First-principles data

Ca3Hg2Ga [P4/mmm], on the lattice of Ca3Ag2Ga / HSE06 / minimum optical phonon frequency ω_min at the Γ point (imaginary modes negative): 48.32 cm-1